Calculated properties

According to HSE06, RhIr2 (001) (I41/amd, #141) (5.7 Å thin film) has a work function φ of 5.08 eV.
According to r²SCAN+rVV10, Ni3La2Si2 (001) (C2/m, #12) (11.9 Å thin film) has a work function φ of 3.79 eV.
According to LDA, In4Ba9 (101) (I4/m, #87) (5.4 Å thin film) has a work function φ of 0.47 eV.
According to r²SCAN, GeSiCSn (100) (Pmm2, #25) (9.0 Å thin film) has a work function φ of 4.76 eV.
At the r²SCAN level, Ru2Y4Mg3 (110) (P2/m, #10) (10.2 Å thin film) shows a work function φ of 3.14 eV.
At the r²SCAN level, BiGa3 (10-10) (P63/mmc, #194) (5.7 Å thin film) shows a work function φ of 4.33 eV.
According to r²SCAN+rVV10, the (100) surface of NiBi (Cmcm) (7.4 Å film) has a work function φ of 4.27 eV.
At the PBEsol level, RuCaB (100) (P4/nmm, #129) (9.9 Å thin film) shows a work function φ of 3.56 eV.
According to r²SCAN, MoTa2N3 (11-20) (P-6m2, #187) (4.4 Å thin film) has a work function φ of 4.08 eV.
At the HSE06 level, In4SbSe3 (100) (I4/mmm, #139) (14.7 Å thin film) shows a work function φ of 4.19 eV.
According to BEEF-vdW, the (100) surface of YPd5Al2 (I4/mmm) (6.1 Å film) has a work function φ of 4.33 eV.
According to BEEF-vdW, NiCo (11-20) (P-6m2, #187) (6.1 Å thin film) has a work function φ of 4.64 eV.
At the r²SCAN level, Ti8C2N3 (110) (C2/m, #12) (10.2 Å thin film) shows a work function φ of 3.32 eV.
At the AM05 level, a thin (110)-oriented layer of AlCoFe4 (thickness ≈ 8 Å) shows a work function φ of 4.61 eV.
According to PBEsol, the (11-20) surface of YScCu2Ga2 (P-3m1) (4.2 Å film) has a work function φ of 4.02 eV.
According to vdW-DF-C09, Ni4CoSi10 (101) (I4/m, #87) (9.1 Å thin film) has a work function φ of 4.87 eV.
According to HISS, Mn2As (110) (F-43m, #216) (3.9 Å thin film) (remark: doubtful) has a work function φ of 3.69 eV.
According to r²SCAN, Zn2NiSc3 (110) (P4/mmm, #123) (6.8 Å thin film) has a work function φ of 3.80 eV.
At the HSE06 level, ordered Hf0.5Zr0.375Ti0.125 (010) (Pmn21, #31) (12.6 Å thin film) shows a work function φ of 3.08 eV.
At the PBEsol level, a thin (110)-oriented layer of RhFe2Ti (≈8 Å thick, Fe → Os substitution at the outermost Fe sites) shows a work function φ of 4.55 eV.
According to PBEsol, a (0001) film of Ag3Sn (about 7 Å thick, with In for the outermost Sn) has a work function φ of 4.48 eV.
According to HSE06, GaPtSi (100) (P4/nmm, #129) (10.3 Å thin film) has a work function φ of 4.71 eV.
At the LDA level, the (0001) surface of InAu3Sn3 (R-3) (11.9 Å film) shows a work function φ of 4.41 eV.
According to HISS+SOC, ScLaP (100) (I4/mmm, #139) (6.3 Å thin film) has a work function φ of 2.95 eV.
At the PBEsol level, Sn6Cu3Co (001) (P21/c, #14) (4.6 Å thin film) shows a work function φ of 4.33 eV.
According to r²SCAN, CoSc2SiGe (010) (C2/m, #12) (7.9 Å thin film) has a work function φ of 4.12 eV.
At the PBEsol level, a thin (001)-oriented layer of SnZrMg (around 8 Å in thickness, indices relative to the ordered structure's axes, outermost Sn exchanged for Si) shows a work function φ of 4.03 eV.
According to PBEsol+SOC, the (100) surface of Au2Zn2In (P4/mbm) (11.7 Å film) has a work function φ of 4.62 eV.
According to r²SCAN, In2AgNi (010) (Imm2, #44) (6.5 Å thin film) (remark: doubtful: the cell's symmetry or starting geometry may have kept it from a lower structure) has a work function φ of 4.23 eV.
According to PBEsol, the (10-11) surface of Fe3Ga2 (R-3m) (6.7 Å film) has a work function φ of 4.33 eV.
According to LDA, TiZr2Mg2 (110) (I4/mmm, #139) (4.3 Å thin film) has a work function φ of 3.85 eV.
At the PBEsol level, Cd2Cu9Ca (100) (P4/mbm, #127) (12.4 Å thin film) shows a work function φ of 4.48 eV.